* ordered Cd₀.₂Zn₀.₈S₀.₄Se₀.₆ [Imm2, No. 44]: PET-OMat-S (machine-learned potential) energy of formation -0.71 eV per atom
* cubic Cs₂AgFeCl₆, (110) surface plane, 10.7 Å film: r2SCAN (remark: not the ground state) largest spin moment on one atom 4.016 μB